Computed values

| Formula | System | Method | Remark | Result |
|---|---|---|---|---|
| non-crystalline Si3N4 with 4.3 surface NH2 and 4.3 surface NH per square nanometer | reaction N-[C3H7Cl2Si]* + MoO2Cl2 → N-MoOCl2(O[C3H7Cl2Si])* at a full inhibitor layer of trichloro(propyl)silane (bound by Si(nPr)Cl3 + H* → SiC3H7Cl2* + HCl; 2.6 per nm²), lateral cell area: 1.16 nm² | optB88-vdW//r2SCAN+rVV10 | not checked against measurements; its edge-sharing tetrahedra may be unusually reactive; one patch of a glass that a learned potential made; the slab has a lower form; the top may be a constrained point on the way into the layer | ΔE‡ relative to the separated reactants 1.65 eV; reaction barrier from the adsorbed state 2.33 eV |
| clean (110) surface of tungsten | reaction [C5H14NSi]* + SiH2(NEt2)2 → NEt2* + [C5H14NSi]SiH2(NEt2)* (SiH2(NEt2)2 = bis(diethylamino)silane) at a full inhibitor layer of (dimethylamino)trimethylsilane (bound by SiMe3(NMe2) → SiC5H14N* + ½ H2; 2.0 per nm²), lateral cell area: 1.48 nm² | rev-vdW-DF2//r2SCAN+rVV10 | not checked against measurements; from a constrained structure, not a true saddle | ΔE‡ relative to the separated reactants 3.35 eV; reaction barrier from the adsorbed state 3.92 eV |
| amorphous TiO2 with 4.1 OH per nm² | reaction O-H* + Ru(EtCp)2 → O-Ru(EtCp)* + EtCpH (Ru(EtCp)2 = bis(ethylcyclopentadienyl)ruthenium) at a full inhibitor layer of acetylacetone (enol) (bound by Hacac + OH* → C5H7O2* + H2O; 2.0 per nm²), less one molecule per cell,, 1.46 nm² cell | rev-vdW-DF2//r2SCAN+rVV10 | not checked against measurements; one patch of a glass that a learned potential made | ΔE‡ relative to the separated reactants 1.48 eV; reaction barrier from the adsorbed state 2.34 eV; change in transition-state energy on inhibition, inhibited minus uninhibited, most favourable site on each surface 1.02 eV; adsorbed-product state energy with respect to the isolated reactants 0.25 eV; net reaction energy with reactants and products at infinite separation 1.27 eV |
| clean (110) surface of molybdenum | reaction [C5H7O2]* + MoCl5 → Cl* + [C5H7O2]MoCl4* at a full inhibitor layer of acetylacetone (enol) (bound by Hacac → C5H7O2* + ½ H2; 3.3 per nm²), lateral cell area: 1.54 nm² | r2SCAN+rVV10 | not checked against measurements; from a constrained structure, not a true saddle | ΔE‡ relative to the separated reactants -0.65 eV |
| amorphous HfO2 with 6.7 OH/nm² | reaction HfCp(NMe2)3 → HfCp(NMe2)3* (between the inhibitors; HfCp(NMe2)3 = (cyclopentadienyl)tris(dimethylamido)hafnium) at a full inhibitor layer of 1,3-dimethylimidazol-2-ylidene (bound by IMe + H* → C5H9N2*; 0.8 per nm²), lateral cell area: 1.19 nm² | ωB97M-V//r2SCAN+rVV10 | not checked against measurements; one patch of a glass that a learned potential made; the top may be a constrained point on the way into the layer | ΔE‡ relative to the separated reactants -1.06 eV; reaction barrier from the adsorbed state 0.37 eV |
| amorphous SiO2 with 4.1 OH per nm² | reaction O-[C8H11O2Si]* + HfCl4 → O-HfCl3* + [C8H11O2Si]Cl at a full inhibitor layer of trimethoxy(phenyl)silane (bound by SiPh(OMe)3 + H* → SiC8H11O2* + CH4O; 2.1 per nm²), less one molecule per cell,, 1.45 nm² cell | rev-vdW-DF2//r2SCAN+rVV10 | not checked against measurements; one patch of a glass that a learned potential made; the reference layer relaxed to a lower form; the slab has a lower form | ΔE‡ relative to the separated reactants 1.05 eV; reaction barrier from the adsorbed state 2.19 eV; adsorbed-product state energy with respect to the isolated reactants 0.16 eV; net reaction energy with reactants and products at infinite separation 1.11 eV |
| clean (0001) surface of ruthenium | reaction [C5H7O2]* + HfCp2Cl2 → Cl* + [C5H7O2]Hf(C5H5)2Cl* (HfCp2Cl2 = dichlorobis(cyclopentadienyl)hafnium) at a full inhibitor layer of acetylacetone (enol) (bound by Hacac → C5H7O2* + ½ H2; 2.5 per nm²), lateral cell area: 1.57 nm² | optB88-vdW//r2SCAN+rVV10 | not checked against measurements; an unconfirmed saddle | ΔE‡ relative to the separated reactants -0.03 eV; reaction barrier from the adsorbed state 1.09 eV |
| amorphous Al2O3 with 7.2 OH per nm² | reaction [C4H10O3P]* + Ru(tmm)(CO)3 → [C4H10O3P]Ru(tmm)(CO)2* + CO (Ru(tmm)(CO)3 = tricarbonyl(trimethylenemethane)ruthenium) at a full inhibitor layer of butylphosphonic acid (bound by BuPO3H2 + OH* → PC4H10O3* + H2O; 5.4 per nm²), 1.11 nm² cell | optB88-vdW//r2SCAN+rVV10 | not checked against measurements; from a constrained structure, not a true saddle; one patch of a glass that a learned potential made; the reference layer relaxed to a lower form; the slab has a lower form | ΔE‡ relative to the separated reactants 3.08 eV; reaction barrier from the adsorbed state 3.82 eV |
| clean (111) surface of copper | reaction SiH3(NiPr2) → C6H16NSi* + H* (by C-H scission; SiH3(NiPr2) = (diisopropylamino)silane) at a full inhibitor layer of aniline (bound by aniline → C6H6N* + ½ H2; 5.4 per nm²), less one molecule per cell,, lateral cell area: 1.48 nm² | rev-vdW-DF2//r2SCAN+rVV10 | not checked against measurements | ΔE‡ relative to the separated reactants 2.48 eV; reaction barrier from the adsorbed state 2.86 eV; change in transition-state energy on inhibition, inhibited minus uninhibited, most favourable site on each surface 2.14 eV; adsorbed-product state energy with respect to the isolated reactants 2.19 eV |
| amorphous Ta2O5 with 4.7 OH/nm² | reaction O-H* + MoO2Cl2 → O-MoO2Cl* + HCl at a full inhibitor layer of acetic acid (bound by AcOH + OH* → C2H3O2* + H2O; 3.9 per nm²), less one molecule per cell,, lateral cell area: 1.27 nm² | optB88-vdW//r2SCAN+rVV10 | not checked against measurements; from a constrained structure, not a true saddle; one patch of a glass that a learned potential made; the slab has a lower form | ΔE‡ relative to the separated reactants -0.43 eV; reaction barrier from the adsorbed state 1.32 eV; change in transition-state energy on inhibition, inhibited minus uninhibited, most favourable site on each surface 0.82 eV |
| hydrogenated amorphous silicon carbonitride (SiCN:H) with 39% H (modelled as Si36N22C28H54) | reaction Si-CH3 + HCl → Si-Cl + CH4 of one molecule with one Si-CH3 bond, at one 1.87 Å bond picked for a low transition state, with the attacked Si bonded to 1 N and 3 C, and the leaving C to 3 H and 1 Si at angles of 111°, 111° and 112° to the bond | rev-vdW-DF2 on r2SCAN+rVV10 geometries | barely checked against measurements; the glass is a bond-switching model; probably about 0.2 eV too low, to judge by coupled cluster on molecules; the highest of 2 saddles; a higher saddle may lie on the way | E_TS (vs. free gas + empty glass) 0.58 eV; reaction barrier measured from the molecule's most stable state beside the bond 0.83 eV |